Calculated properties

At the BLYP level, wolfram (W) shows an electronic density of states near the Fermi level (within about 0.4 eV) of 0.496 states/eV per atom.